Calculated properties

According to HSE06 ΔSCF on r2SCAN+rVV10 geometries, a C atom (in C2H6Ga; bonded to 3 H and Ga; one of 2 alike) of reacted GaMe3 (split into C2H6Ga (on Si) and CH3 (on Si)) on bare Si(100) in the p(2×2) buckled-dimer reconstruction (coverage 0.85 × 10¹⁴ cm⁻²) (remark: its lab check passed, but had no case like this; other products may be lower) has a core-level C 1s binding energy (from the vacuum level of the adsorbate-free surface, calibrated to one measured line) of 288.87 eV.

At the RPBE level, Ru3 cluster on Ir(111) (unreacted adsorbed state) (remark: the same calculation in r2SCAN+rVV10 missed its lab check; its magnetic state differs between methods) shows an energy of the heaped or upright form less the flat-lying form of 1.69 eV.

At the r2SCAN + T-matrix and Boltzmann transport level, phosphorus replacing oxygen (P_O) in sapphire (aluminum oxide) (q = +5, P relaxed into a vacancy–P_i-like complex, phonon–electron scattering omitted, n_def = 1 × 10^20 cm^-3, directional avg.) (remark: this method missed its lab check on dopants that give free carriers; the defect's scattering is probably a little low) shows a lattice thermal conductivity at 300 K (free paths limited by boundaries to 20 nm) of 8.97 W/(m K), a lattice thermal conductivity at 300 K (free paths limited by boundaries to 100 nm) of 13.1 W/(m K) and a lattice thermal conductivity at 300 K (free paths limited by boundaries to 1000 nm) of 19.1 W/(m K).

At the DFT-PBEsol level, rutile-structured TiO2 with Ti-site Si substitution (1 in 8 f.u.) (fully strained epitaxial (101) film on SnO2, P1 phase, ideal rutile axes) (remark: the same calculation in PBEsol on the r2SCAN+rVV10 structure missed its lab check) shows an optical permittivity along a of 5.58, an optical permittivity along b of 5.53 and an optical permittivity along c of 7.41.

At the ωB97X-D3(BJ) level, gaseous SiCpH⁻ (doublet, rearranged, anion of: (cyclopentadienyl)hydridosilicon) shows a Hirshfeld charge on the Si atom of -0.32 e and a Hirshfeld spin population on the Si atom of 0.82.

According to r2SCAN+rVV10, layered hexagonal (held flat) GaN with Lu on 16.7% of the cation sites (clamped to the wurtzite phase's (0001) plane at 0% biaxial strain, one quasi-random Ga40Lu8N48 cell) has a mean Bader charge of Ga of 1.67 e, a mean Bader charge of Lu of 1.95 e and a mean Bader charge of N of -1.72 e.

According to PBEsol (partly with r2SCAN force constants) + T-matrix and Boltzmann transport, carbon replacing gallium (C_Ga) in GaAs (gallium arsenide) (1×10²⁰ cm⁻³ of defects in the -1 charge state, neglecting phonon-carrier scattering) (remark: the same calculation in r2SCAN missed its lab check on dopants that give free carriers; the defect's scattering is probably a little low; from a small supercell, whose images affect the defect strongly; the force constants are rough) has a mean phonon-defect scattering rate (0.5 THz) of 0.078 ns⁻¹, a mean phonon-defect scattering rate (1 THz) of 1.6 ns⁻¹, a mean phonon-defect scattering rate (1.5 THz) of 13 ns⁻¹, a mean phonon-defect scattering rate (2 THz) of 34 ns⁻¹, a mean phonon-defect scattering rate (3 THz) of 50 ns⁻¹ and a mean phonon-defect scattering rate (4 THz) of 22 ns⁻¹.

At the r2SCAN+rVV10 level, polar orthorhombic (Pca21) HfO2 with Ti on 6.25% of the cation sites ((111) film, +1% epitaxial strain, one Hf30Ti2O64 SQS supercell) (remark: not checked against measurements) shows a lattice constant a of 5.253 Å, a lattice constant b of 5.016 Å and a lattice constant c of 5.043 Å.

According to HSE06 on r2SCAN+rVV10 geometries, monolayer HfS2 on a polar monolayer of α-In2Se3-type Ga2S3 (1×1 on 1×1 cells, the polar layer strained to fit, the polar layer's dipole towards HfS2, which lies on its fourfold side) (remark: not checked against measurements) has a valence band offset (HfS2's edge minus the polar layer's) of -1.092 eV, a valence band edge of HfS2 relative to the vacuum below the polar layer of -8.657 eV, a conduction band offset (HfS2's edge minus the polar layer's) of -1.800 eV and a conduction band edge of HfS2 relative to the vacuum below the polar layer of -6.574 eV.

According to HSE06 (relaxed in HSE06), oxygen interstitial (O_i) in a-In-Ga-Zn-O with In:Ga:Zn = 2:3:1 (at a site where it rests at charge 0 as a peroxide ion, with O bonded to Ga at 2.06 Å, Ga at 2.24 Å, In at 2.28 Å, and O bonded to In at 2.19 Å, In at 2.45 Å) (remark: a learned potential made the glass; not checked against measurements, and a related check on crystals missed; one site in one model) has an effective correlation energy U of -0.71 eV.

According to r2SCAN-D4//PBE0-D3(BJ), the gas-phase reaction SiH2(NEt2)2 + HF → SiH2F(NEt2) + HNEt2 (remark: not checked against measurements; the barrier from the reactants' complex may be much higher) has an activation enthalpy at 298 K (one step, from separated reactants) of -4.0 kJ/mol.

According to DFT-r2SCAN, the fcc Cu(111) / about 10 Å of melt-quenched Ti2ON / fcc Cu(111) junction (mean of 3 small samples, listed from the bottom up, close-packed rows parallel, the two leads aligned) (remark: this method missed its lab check; a learned potential made the glass) has a rigid work of separation (at the weakest rigid cut) of 2.43 J/m² and a relaxed work of separation (at the weakest rigid cut) of 1.53 J/m².

According to PBEsol + Landauer transport, boron substituted for silicon at the (101) twin boundary in MnP-structured NiSi (number of solute atoms per unit GB area = 1.98 nm⁻²) (remark: the same calculation in r2SCAN missed its lab check on pure metals' clean boundaries; a lower structure may exist; may not be converged) has a specific resistance added to the clean boundary's of 0.28 fΩ m², a specific resistance of 1.88 fΩ m², a mean electron reflection probability of 54.4 % and a Landauer conductance per area of 0.2885 ×10¹⁵ S/m².

At the harmonic transition-state theory on RPBE//rev-vdW-DF2 level, the dissociation step *SiH2N(CH3)2 → *N(CH3)2 + *SiH2 on the (110) facet of Mo shows a log10 of the forward rate constant in s⁻¹ (200 °C) of 9.7, a log10 of the forward rate constant in s⁻¹ (300 °C) of 10.4, a log10 of the forward rate constant in s⁻¹ (400 °C) of 10.9 and a log10 of the backward rate constant in s⁻¹ (300 °C, per site at unit coverages) of 6.5.

At the transition-state theory on optB88-vdW//r2SCAN+rVV10 level, butanethiol adsorbed on bare Ru(10-10) (0.92 nm² cell, gas at 10 Pa) (remark: not checked against measurements; its electronic state is in doubt; r2SCAN+rVV10's magnetism here may be an artefact) shows a log10 of the equilibrium fractional coverage by the intact molecule, ignoring reactions (250 °C) of 0.0.

At the B2GP-PLYP-D3(BJ)//ωB97X-D3(BJ) level, the gas-phase dissociative electron attachment e⁻ + InMe(SMe) → In(SMe) + CH3⁻ (remark: not checked against measurements) shows a thermochemical threshold energy at 0 K of 0.82 eV.